Calculated properties

[r²SCAN+rVV10] Cl-covered monoclinic HfO2(-111), 9.2 Cl atoms/nm², ligand transfer Cl* + Hhfac → hfac* + HCl, which hands hfac to a top Hf atom (originally bonded to 4 O and 3 Cl), 1.31 nm² cell (remark: includes the strain of a crowded layer; the saddle may be that of another motion): interatomic O-Hf distance in the activated complex (bond made by the reaction) = 2.11 angstrom, interatomic H-Cl distance in the activated complex (bond made by the reaction) = 1.32 angstrom, r(H-O) at the TS, bond broken = 1.58 angstrom, lower-bound estimate of the imaginary harmonic frequency at the transition state = 35 cm^-1